| Compound | System | Functional | Remark | Result |
|---|---|---|---|---|
| thermal ALD of CoSi2 on Si-terminated CoSi2(111) from Co(iPr-amd)2, then Si2Cl6, then H2 | doses: 10 Pa for 2 s then 100 Pa for 10 s then 100 Pa for 10 s, with 5 s purges, iPr-amd: N,N'-diisopropylacetamidinate | a mean-field microkinetic model on RPBE//rev-vdW-DF2 (worse than guessing on published processes) | this model missed its lab check; growth from the precursor alone may be false; the precursor already loosens a ligand as it lands; the model has no sink for the precursor's carbon, so any that stays limits growth; the precursor may be bound too weakly, as this method favours another spin; saturation is unsure, as dense layers rebuild the surface; no growth of CoSi2; that may be false, as this functional puts deposition too far uphill | net GPC (Co, 100 °C) 0.00 atoms/nm²; net GPC (Si, 100 °C) 0.00 atoms/nm²; net GPC (Co, 200 °C) 0.00 atoms/nm²; net GPC (Si, 200 °C) 0.00 atoms/nm²; net GPC (Co, 300 °C) 0.00 atoms/nm²; net GPC (Si, 300 °C) 0.00 atoms/nm² |
| thermal ALD CoSi film deposited on the cobalt/silicon-terminated (100) face of CoSi by pulsing Co(Me-amd)2 first and SiH2I2 second | doses: 10 Pa for 2 s then 100 Pa for 10 s, with 5 s purges, Me-amd: N,N'-dimethylacetamidinate | a mean-field microkinetic model on optB88-vdW//rev-vdW-DF2 (worse than guessing on published processes) | this model missed its lab check; growth from the precursor alone may be false; the precursor already loosens a ligand as it lands; the model has no sink for the precursor's carbon, so any that stays limits growth; some by-products' volatility is assumed; unlimited, CVD-like growth from an endless supply of gas, off the film's composition, with solid C favoured | net GPC (Co, 100 °C) 5.7 atoms/nm²; net GPC (Si, 100 °C) 11 atoms/nm²; net GPC (Co, 300 °C) 5900 atoms/nm²; net GPC (Si, 300 °C) 12000 atoms/nm²; net GPC (Co, 400 °C) 38000 atoms/nm²; net GPC (Si, 400 °C) 75000 atoms/nm² |